NiAs-type CoSb [P6₃/mmc, no. 194], (101̄0) slab
functional: r2SCAN+rVV10
surface energy: 1.53 J/m2

Zr2MnFe3 [P63/mmc], (20-23) surface
functional: r2SCAN meta-GGA
surface energy: 2.35 J/m2

Zr-Co-Ga compound Zr₂Co₃Ga [P6₃/mmc, no. 194], (101̄1) slab
functional: r2SCAN meta-GGA
surface energy: 2.14 J/m2

melilite-type Ba₂MnGe₂O₇, (201) slab
functional: r2SCAN meta-GGA
surface energy: 0.86 J/m2

yttrium germanide Y₂Ge₅ [Pmmn, no. 59], (114) slab
functional: r2SCAN meta-GGA
surface energy: 0.91 J/m2

Al₂CS [P3̄m1, no. 164], (0001) slab
functional: r2SCAN meta-GGA
surface energy: 0.03 J/m2

copper cadmium indium sulfide CuCd₂InS₄ [I4̄, no. 82], (110) slab
functional: r2SCAN+rVV10
surface energy: 0.75 J/m2

scandium gallium oxide Sc₃GaO [Pm3̄m, no. 221], (110) slab
functional: r2SCAN+rVV10
surface energy: 1.66 J/m2

ScAlCO [P6₃mc, no. 186], (101̄0) slab
functional: r2SCAN+rVV10
surface energy: 1.82 J/m2

Ba-Al compound BaAl₅ [P6/mmm, no. 191], (112̄0) slab
functional: r2SCAN+rVV10
surface energy: 0.97 J/m2

Sr₃Ta₆Si₄O₂₆ [P6̄2m, no. 189], (0001) slab
functional: r2SCAN meta-GGA
surface energy: 1.01 J/m2

Tl₈ZrTi₇W₈O₄₀F₈ [Cm, no. 8], (111̄) slab
functional: r2SCAN meta-GGA
remark: may be polar
surface energy: 1.02 J/m2